DFT results

r2SCAN+rVV10 run on Pca2_1 ZrO2 (111) slab in vacuum (3 cation layers), polar axis c, bare (remark: not checked against measurements) finished: interplanar spacing of cation planes 1 and 2, indexed from the surface the polarization points toward = 2.933 angstrom, interplanar spacing of cation planes 2 and 3, indexed from the surface the polarization points toward = 2.967 angstrom
r2SCAN+rVV10 run on unsupported (001) nanosheet comprising 4 cationic layers of m-Hf0.5Zr0.5O2 (P21/c), Hf and Zr in alternate planes, bare (remark: not checked against measurements) finished: interlayer spacing between cation layers 1 and 2 (numbered from the surface with the higher vacuum level) = 2.656 angstrom, interlayer spacing between cation layers 2 and 3 (numbered from the surface with the higher vacuum level) = 2.656 angstrom, interlayer spacing between cation layers 3 and 4 (numbered from the surface with the higher vacuum level) = 2.653 angstrom
r2SCAN+rVV10 run on self-supporting (011)-cut sheet of orthorhombic HfO2 (polar space group Pmn2_1, No. 31) made up of 4 layers of cations, indexed on a 3.4 × 5.1 × 3.8 Å cell, bare, faces named by its polarization as cut (remark: not checked against measurements; the film left that phase as it relaxed, and what it became depends on the search) finished: interplanar spacing of cation planes 1 and 2, indexed from the surface the polarization points toward = 3.164 angstrom, interplanar spacing of cation planes 2 and 3, indexed from the surface the polarization points toward = 3.155 angstrom, interplanar spacing of cation planes 3 and 4, indexed from the surface the polarization points toward = 3.164 angstrom
r2SCAN+rVV10 run on unsupported (100) thin film of β-phase (C2/m) Ga2O3 with a thickness of 4 cation layers, indexed on a 12.2 × 3.0 × 5.8 Å cell, bare (remark: not checked against measurements) finished: mean interplanar spacing of cation planes 1 and 2 over both film surfaces, indexed from each surface inwards = 2.968 angstrom, mean interplanar spacing of cation planes 2 and 3 over both film surfaces, indexed from each surface inwards = 2.927 angstrom